First-principles data

We ran DD-r2SCAN on the V(F) defect in fluorite calcium fluoride (total spin moment of 1 μB in the 0 charge state and 0 μB in the -1 charge state) (remark: such values missed their lab check) and found that its relaxation energy (charge 0, from the geometry of charge -1) is 1.34 eV, its Huang Rhys factor (charge 0, from the geometry of charge -1) is 30, its effective phonon energy (charge 0, along the 0/-1 configuration coordinate) is 38 meV, its relaxation energy (charge -1, from the geometry of charge 0) is 1.29 eV, its Huang Rhys factor (charge -1, from the geometry of charge 0) is 29 and its effective phonon energy (charge -1, along the 0/-1 configuration coordinate) is 38 meV.
When an F atom (in a molecule with no bond to the surface; bonded to Cl) of intact adsorbed ClF3 on hydroxylated (0001) surface of α-Al2O3 with a bridging OH density of 15.3 nm⁻² (surface concentration Γ = 0.73 nm⁻²) is calculated with HSE06 ΔSCF on r2SCAN+rVV10 geometries (remark: its lab check passed, but had no case like this; less sure, as electrons probably drifted into a level that the hole pulls down; a charge-transfer final state, so the main line may lie higher), the core-level F 1s binding energy (from the vacuum level of the adsorbate-free surface, calibrated to one measured line) is 689.74 eV.
We ran ωB97M-V/SMD//B3LYP-D4 on the aqueous cleavage of the Si-O bond of SiF3-OSi(OH)3 (a cluster model of SiO2) by HF2⁻ (6 further explicit waters, etchant at 1 mol/L, associative path) (remark: this method missed its lab check) and found that its Gibbs energy of the fourth transition state relative to the separated reactants (Si-O breaks, 25 °C) is -25.7 kJ/mol and its Gibbs energy of the product complex relative to the separated reactants (25 °C) is -51.4 kJ/mol.
We ran HSE06-D3//r2SCAN+rVV10 on BF3 adsorbed on bare AlN(10-10) (coverage 1.08 per nm², reacted: split into BF2 (on Al and N) and F (on Al), 1 B-F bond opened) (remark: not checked against measurements; other products may be lower) and found that its reactive adsorption energy from the gas (negative if exothermic) is -3.48 eV.
We ran r2SCAN ΔSCF on a Ga atom (with a share of the trapped electrons; neighbours O at 1.82, 1.86, 1.92 and 1.94 Å; nearest metal In at 3.01 Å; 1.99 Å from the defect) at an O vacancy (charge 0; the missing O was bonded to 1 In and 2 Ga; nearest metals Ga at 1.7 Å, Ga at 2.0 Å, In at 2.4 Å, In at 2.9 Å and Ga at 3.7 Å) in amorphous ternary oxide containing indium and gallium in a mole ratio of 2 to 1 (remark: not checked against measurements; a learned potential made the glass; it may ionize in a larger cell) and found that its core-level Ga 2p binding-energy shift (relative to its element's mean in the defect-free film) is -0.08 eV.
We ran DLPNO-CCSD(T)/CBS//B3LYP-D4 plus ωB97M-V/SMD solvation on the aqueous oxidation of the Si-H bond of Si(SiH3)3-H (a cluster model of silicon) by H2O2 (1 further explicit water, etchant at 1 mol/L, multistep oxidation) (remark: this method missed its lab check) and found that its Gibbs energy of the reactant complex relative to the separated reactants (25 °C) is 30.8 kJ/mol, its Gibbs energy of the first transition state relative to the separated reactants (Si-O forms, 25 °C) is 154.9 kJ/mol, its Gibbs energy of the intermediate relative to the separated reactants (adduct, 25 °C) is 151.5 kJ/mol, its Gibbs energy of the second transition state relative to the separated reactants (H-O forms, Si-H breaks and O-O breaks, 25 °C) is 165.5 kJ/mol and its Gibbs energy of the product complex relative to the separated reactants (25 °C) is -386.6 kJ/mol.
We ran DFT (r2SCAN) on an O atom (bonded to 3 In; to 4 In without the defect; 2.58 Å from the defect) at an O vacancy with one H 3.2 Å away (charge -1; as H on metal; the missing O was bonded to 3 In and 1 Ga; the metals nearest to the vacant site are Zn at 1.4 Å, In at 1.8 Å, In at 2.3 Å, Ga at 3.0 Å and Ga at 3.5 Å) in low-density amorphous InGaZnO4 (5.53 g/cm³) (remark: not checked against measurements; a learned potential made the glass; metals trap two of the electrons, and in HSE06 such forms are almost never as stable as charge +1; includes a lasting rearrangement of the glass; without the cell's charged background, about 0.2 eV higher per unit of positive charge; with the core hole its sign may differ) and found that its initial-state O 1s binding-energy shift (relative to its element's mean in the defect-free film) is 0.12 eV and its initial-state O 1s binding-energy shift (relative to the same atom without the defect) is 0.28 eV.
We ran hybrid DFT (HSE06) on defect complex of an oxygen vacancy and an added fluorine atom near the a-Al2O3/a-InGaZn4O7 heterointerface (within non-crystalline InGaZn4O7, 0.2 Å from interface no. 2) (remark: one site in one model; a lower structure may be missing; includes a wider rearrangement of the stack; not checked against measurements) and found that its binding energy (positive if bound) relative to interstitial F 7.0 Å into the amorphous InGaZn4O7 (Fermi level at the VBM of amorphous InGaZn4O7) is 1.89 eV.
When the band of the Si-O stretch of OH bonded to Si (one mode per cell) at the reacting site after the step O-SiMe3* + GaMe3 → O-GaMe2* + SiMe4 (earlier: SiMe3(NMe2) binds at O-H and loses NMe2 as HNMe2) on α-cristobalite SiO2(101) with 4.9 single silanols per nm² (1.6 nm² cell) is calculated with rev-vdW-DF2 (remark: the product may have lower forms), the mean length of the stretching bonds is 1.642 Å.
We ran LAK on r2SCAN geometries on an O atom (bonded to 2 Ga and 1 Zn; 3.26 Å from the defect) at an O vacancy with one H 3.4 Å away (charge +1; as H on metal; the missing O was bonded to 2 Ga and 1 Zn; the metals nearest to the vacant site are Ga at 1.7 Å, Ga at 2.0 Å, Zn at 2.1 Å, Ga at 3.3 Å and Zn at 3.4 Å) in amorphous Ga-Zn oxide (Ga:Zn = 2:1) (remark: such values missed their lab check; a learned potential made the glass) and found that its quadrupole coupling C_Q of ¹⁷O is 5.63 MHz.
When the reaction CO* → C* + O* on Si-terminated NbSi2(10-12) precovered with 11.7 O per nm² (A = 1.53 nm²) is calculated with harmonic transition-state theory on r2SCAN+rVV10//rev-vdW-DF2 (remark: the same calculation in rev-vdW-DF2 missed its lab check on clean surfaces' barriers; the surface itself rearranges; the layer has a lower arrangement that the search missed; may include a further rebuilding of the surface), the log10 of the backward rate constant in s⁻¹ (300 °C, per site at unit coverages) is 2.0.
We ran r2SCAN + Kubo-Greenwood on PBEsol geometries on randomly distributed Cu_Al substitutional defects in aluminum (Al) [Fm-3m] (defect-to-lattice-site ratio 25.0:100, frozen ions, orientationally averaged) and found that its residual resistivity is 15.6 μΩ cm and its residual resistivity per defect concentration is 0.62 μΩ cm per % of sites.
We ran HSE06 on r2SCAN geometries on an O atom (bonded to 3 In and 1 Zn; 3.86 Å from the defect) at interstitial H (charge -1; as H on metal; nearest metals Zn at 1.6 Å, Ga at 2.9 Å, In at 3.0 Å, Zn at 3.0 Å and In at 3.5 Å) in amorphous In-Ga-Zn oxide (In:Ga:Zn = 2:1:2) (remark: such values missed their lab check; a learned potential made the glass; usually not the lowest form at this charge) and found that its quadrupole coupling C_Q of ¹⁷O is 2.62 MHz.
We ran B3LYP-D4/C-PCM on the first intermediate in the aqueous cleavage of the Si-Ge bond of SiH2(OH)-GeH3 (a cluster model of SiGe) by OH⁻ with N(CH3)4⁺ (3 further explicit waters, etchant at 1 mol/L, its parts already together, associative path; at this point: adduct) and found that its Si-Ge distance (bond to the leaving group) is 2.649 Å.
When the etch step (*Ge)GeF3 + H2O(g) → *GeH + GeF3(OH)(g) (H2O breaking the last Ge-Ge back bond; once the site has reacted with 2 F2) on Ge(110) with a single fluorine atom chemisorbed on each first-layer germanium atom (in-plane cell area of 1.36 nm²) is calculated with HSE06-D3(BJ)//r2SCAN+rVV10 with a ωB97M-V cluster correction (remark: r2SCAN+rVV10 missed its lab check on barriers; a higher saddle may lie on the way; may include the relief of strain in an etched pit; other bonds change too; the saddle covers only a later part of the step; the saddle covers only part of the step), the reverse barrier (from the adsorbed products) is 1.07 eV.
We ran rev-vdW-DF2 on the reaction TiCpCl3* → TiCpCl2* + Cl* on Si-terminated C54-TiSi2(111) precovered with 5.1 I per nm² (1.36 nm² cell) (remark: this method missed its lab check on clean surfaces' barriers; any barrier to entering the layer is left out) and found that its energy of the transition state relative to the gas-phase reactant is -0.01 eV.
We ran LC-ωPBE-D3(BJ)/SMD//B3LYP-D4 on the aqueous cleavage of the Ge-Ge bond of GeH3-GeH3 (a cluster model of germanium) by F⁻ with NH4⁺ (microsolvated by 3 additional H2O, c(preassociated etchant) = 1 mol/L, direct path without an adduct) (remark: this method missed its lab check) and found that its Gibbs energy of the reactant complex relative to the separated reactants (25 °C) is 28.5 kJ/mol, its Gibbs energy of the first intermediate relative to the separated reactants (with the bond broken and a new group on the center, 25 °C) is 154.3 kJ/mol, its Gibbs energy of the second intermediate relative to the separated reactants (with the bond broken and a new group on the center, 25 °C) is 155.1 kJ/mol, its Gibbs energy of the third transition state relative to the separated reactants (H transfer, 25 °C) is 161.7 kJ/mol and its Gibbs energy of the product complex relative to the separated reactants (25 °C) is 65.0 kJ/mol.
When an O atom (bonded to 2 In and 1 Ga at 1.80 to 2.17 Å) in amorphous ternary oxide containing indium and gallium in a mole ratio of 1 to 1 (defect-free quenched configuration #5) is calculated with DFT (r2SCAN) (remark: such values missed their lab check; a learned potential made the glass), the quadrupole coupling C_Q of ¹⁷O is 4.32 MHz and the field-gradient asymmetry η is 0.64.
When an O atom (bonded to 3 Ga; 3.62 Å from the defect) at interstitial H (charge -1; as a hydroxyl; nearest metals Ga at 2.4 Å, Ga at 2.5 Å, In at 2.6 Å, Ga at 3.0 Å and Ga at 3.1 Å) in amorphous ternary oxide containing indium and gallium in a mole ratio of 1 to 5 is calculated with DFT (r2SCAN) (remark: such values missed their lab check; a learned potential made the glass; metals trap two of the electrons, and in HSE06 such forms are almost never as stable as charge +1), the quadrupole coupling C_Q of ¹⁷O is 4.63 MHz and the field-gradient asymmetry η is 0.64.
When the N(O)–Li(Zn) complex in zinc oxide (ZnO) (charge -1, spin 1/2, about C3v symmetry, nucleus: Zn with 1 N at 1.93 Å and 3 O at 1.98 to 2.02 Å, 1.93 Å from the atom with the most spin, mean of 3 alike) is calculated with hybrid DFT (HSE06) (remark: the isotropic part lacks core polarization), the principal ⁶⁷Zn hyperfine value (smallest in size) is -22.1 MHz, the principal ⁶⁷Zn hyperfine value (middle in size) is -24.6 MHz and the principal ⁶⁷Zn hyperfine value (largest in size) is -30.3 MHz.
When an ordered monolayer of the alkyne C6H10 (R-C≡CH → RCC* + ½ H2, R = butyl) on adsorbate-free Pt(111) surface (Γ = 4.28 molecules nm⁻², 2/cell) is calculated with rev-vdW-DF2 (remark: this kind of calculation missed its lab check; such changes were mostly too negative; includes a rearrangement of the surface), the change in work function on coating is -2.21 eV.
When the Cr(Ti) defect in anatase titanium dioxide (total spin moment of 1 μB in the +3 charge state and 2 μB in the +2 charge state) is calculated with DD-r2SCAN (remark: the same atoms are lower as another defect; the spin is unsure; the carrier changes its orbital on the way; the host also self-traps holes; from an extrapolated curve; such barriers missed their lab check, and real ones can be far lower), the classical capture barrier from the configuration-coordinate curves (hole capture at charge +2) is 0.02 eV.
We ran RPBE on diffusion of the pair of substitutional W and a vacancy on Al sites along the Σ5 (310)[001] symmetric tilt grain boundary in CsCl-type RhAl (remark: not checked against measurements; not relaxed in its magnetic state) and found that its migration barrier (along [001]) is 1.71 eV, its migration barrier in the easiest direction minus the bulk's is -1.66 eV and its migration barrier in the easiest direction minus the bulk's, plus the segregation energy is -2.75 eV.
When the decomposition of chemisorbed or physisorbed COOH to surface-bound CO2 and H on Hf/N-terminated HfN(100) is calculated with RPBE//rev-vdW-DF2 (remark: not checked against measurements), the reaction energy (each species adsorbed separately) is -0.58 eV.